{"formula": "α-cristobalite SiO2(101) with single silanols (one OH per surface Si) at 4.9 per nm²", "case": "reaction O-Hf(OMe)3* + H2O + H2O → O-Hf(OH)(OMe)2* + MeOH + H2O (co-reactant's ligand exchange; following O-H* + Hf(OMe)4 → O-Hf(OMe)3* + MeOH; the grafted Hf is bonded to one O and one OH of the surface), 1.63 nm² cell", "xc": "transition-state theory on rev-vdW-DF2//r²SCAN+rVV10", "remark": "r2SCAN+rVV10 missed its lab check on barriers; a lower path may exist; the products lie above the transition state", "log10 of the rate constant of crossing the barrier in s⁻¹ (from the adsorbed state, 100 °C)": 8.3, "log10 of the rate constant of crossing the barrier in s⁻¹ (from the adsorbed state, 200 °C)": 9.3, "log10 of the rate constant of crossing the barrier in s⁻¹ (from the adsorbed state, 300 °C)": 9.9, "log10 of the rate constant of crossing the barrier in s⁻¹ (from the adsorbed state, 400 °C)": 10.4}
{"formula": "aminated monoclinic HfO2(001) with bridging NH2 and OH densities of 3.8 and 3.8 nm⁻²", "case": "etch step *Hf + *OH + HF(g) + NH3(g) → *Hf-F + H2O(g) + NH3(g) (HF turning OH into H2O, with NH3 as the proton's relay), 1.06 nm² cell", "xc": "transition-state theory on r²SCAN+rVV10", "remark": "not checked against measurements; the barrier may be largely the molecule's release from another site; the products lie above the transition state; the surface is metastable, as it has a lower form", "log10 of the rate constant of crossing the barrier in s⁻¹ (from the adsorbed state, 25 °C)": 5.0, "log10 of the rate constant of crossing the barrier in s⁻¹ (from the adsorbed state, 250 °C)": 8.2, "log10 of the rate constant of crossing the barrier in s⁻¹ (from the adsorbed state, 600 °C)": 10.0}
{"formula": "clean InN(10-10) surface", "case": "reaction Zn (adatom) + In (top layer) → Zn (top layer) + In (adatom) (an adatom's exchange into the top layer), 1.61 nm² cell", "xc": "transition-state theory on rev-vdW-DF2//r²SCAN+rVV10", "remark": "not checked against measurements", "log10 of the rate constant of crossing the barrier in s⁻¹ (400 °C)": 6.2, "log10 of the rate constant of crossing the barrier in s⁻¹ (550 °C)": 7.4, "log10 of the rate constant of crossing the barrier in s⁻¹ (700 °C)": 8.3}
{"formula": "(2×1) phase of H-covered Ge(001)", "case": "reaction H* + H* → H2(g) (recombinative desorption) at the two atoms of one dimer (Ge-H and Si-H), 2.56 nm² cell", "xc": "transition-state theory on RPBE//r²SCAN+rVV10", "remark": "r2SCAN+rVV10 missed its lab check on barriers; a higher saddle may lie on the way; other bonds change too; the surface rearranged as it relaxed", "log10 of the rate constant of crossing the barrier in s⁻¹ (300 °C)": -3.4, "log10 of the rate constant of crossing the barrier in s⁻¹ (400 °C)": -0.9, "log10 of the rate constant of crossing the barrier in s⁻¹ (500 °C)": 1.0}
{"formula": "hydrogen-terminated Si(001)-2×1 surface with SB steps in the non-rebonded configuration", "case": "reaction BCl3(g) + H* → BCl2* + HCl(g) (exchange with a surface group; the two bonds swap partners) at a surface Si atom at a step's edge, 4.73 nm² cell", "xc": "transition-state theory on HSE06-D3(BJ)//r²SCAN+rVV10", "remark": "not checked against measurements", "log10 of the rate constant of crossing the barrier in s⁻¹ (from the adsorbed state, 800 °C)": 3.2, "log10 of the rate constant of crossing the barrier in s⁻¹ (from the adsorbed state, 1000 °C)": 4.6}
{"formula": "otherwise H-covered 4H-SiC(11-20)", "case": "reaction PH2* → PH* + H* (decomposition of an adsorbed fragment; the group's H moves to a surface C atom that is bonded to its site) at two bonded surface atoms (Si-PH2 and bare C), 1.07 nm² cell", "xc": "transition-state theory on RPBE//r²SCAN+rVV10", "remark": "r2SCAN+rVV10 missed its lab check on barriers", "log10 of the rate constant of crossing the barrier in s⁻¹ (1100 °C)": 9.7, "log10 of the rate constant of crossing the barrier in s⁻¹ (1350 °C)": 10.2, "log10 of the rate constant of crossing the barrier in s⁻¹ (1600 °C)": 10.6}
{"formula": "Ir(111) bearing 3.9 terrace F per nm²", "case": "etch step *IrF + *F → IrF2(g) (the Ir is an adatom, and takes F from the terrace), 1.02 nm² cell", "xc": "transition-state theory on RPBE//r²SCAN+rVV10", "remark": "not checked against measurements; a higher saddle may lie on the way; a structure isn't fully relaxed; the products lie above the transition state", "log10 of the rate constant of crossing the barrier in s⁻¹ (25 °C)": 1.6, "log10 of the rate constant of crossing the barrier in s⁻¹ (250 °C)": 6.2, "log10 of the rate constant of crossing the barrier in s⁻¹ (600 °C)": 8.7}
{"formula": "hydroxylated anatase TiO2(001) surface with 4.7 terminal OH per square nanometre", "case": "etch step *Ti + *OH + HF(g) + NH3(g) → *Ti-F + H2O(g) + NH3(g) (HF turning OH into H2O, with NH3 as the proton's relay), 1.28 nm² cell", "xc": "transition-state theory on r²SCAN+rVV10", "remark": "not checked against measurements; a barrierless path may exist; a higher saddle may lie on the way; the products lie above the transition state; the saddle covers only a later part of the step", "log10 of the rate constant of crossing the barrier in s⁻¹ (from the start of the path, 25 °C)": 11.8}
{"formula": "α-Al2O3(0001), hydroxylated, 15.3 bridging OH groups/nm²", "case": "reaction O-H* + SiH3(NiPr2) → O-SiH3* + HNiPr2 (first ligand exchange), 1.37 nm² cell", "xc": "transition-state theory on rev-vdW-DF2//r²SCAN+rVV10", "remark": "r2SCAN+rVV10 missed its lab check on barriers", "log10 of the rate constant of crossing the barrier in s⁻¹ (from the adsorbed state, 100 °C)": 0.8, "log10 of the rate constant of crossing the barrier in s⁻¹ (from the adsorbed state, 200 °C)": 3.2, "log10 of the rate constant of crossing the barrier in s⁻¹ (from the adsorbed state, 300 °C)": 4.7, "log10 of the rate constant of crossing the barrier in s⁻¹ (from the adsorbed state, 400 °C)": 5.8}
{"formula": "clean Si0.25Ge0.75(001)-2×1", "case": "reaction PH3(g) → PH2* + H* (dissociative adsorption) at the two atoms of one dimer (bare Si and bare Si), 2.51 nm² cell", "xc": "transition-state theory on HSE06-D3(BJ)//r²SCAN+rVV10", "remark": "r2SCAN+rVV10 missed its lab check on barriers; one random arrangement of the alloy", "log10 of the rate constant of crossing the barrier in s⁻¹ (from the adsorbed state, 300 °C)": 5.8, "log10 of the rate constant of crossing the barrier in s⁻¹ (from the adsorbed state, 400 °C)": 6.7, "log10 of the rate constant of crossing the barrier in s⁻¹ (from the adsorbed state, 500 °C)": 7.5}
{"formula": "hydroxylated hexagonal La2O3(0001), with 10.0 OH per nm²", "case": "reaction O-H* + AlCl3 → O-AlCl2* + HCl (first ligand exchange), 1.20 nm² cell", "xc": "transition-state theory on RPBE//r²SCAN+rVV10", "remark": "r2SCAN+rVV10 missed its lab check on barriers; the products lie above the transition state; the saddle may be that of another motion", "log10 of the rate constant of crossing the barrier in s⁻¹ (from an intermediate, 100 °C)": -1.1, "log10 of the rate constant of crossing the barrier in s⁻¹ (from an intermediate, 200 °C)": 2.1, "log10 of the rate constant of crossing the barrier in s⁻¹ (from an intermediate, 300 °C)": 4.1, "log10 of the rate constant of crossing the barrier in s⁻¹ (from an intermediate, 400 °C)": 5.6}
{"formula": "Ru(0001) bearing 6.0 terrace Cl per nm²", "case": "etch step *RuCl + *Cl → RuCl2(g) (the Ru is an adatom, and takes Cl from the terrace), 1.01 nm² cell", "xc": "transition-state theory on r²SCAN+rVV10", "remark": "not checked against measurements; the products lie above the transition state", "log10 of the rate constant of crossing the barrier in s⁻¹ (25 °C)": 10.5, "log10 of the rate constant of crossing the barrier in s⁻¹ (250 °C)": 11.5, "log10 of the rate constant of crossing the barrier in s⁻¹ (600 °C)": 12.0}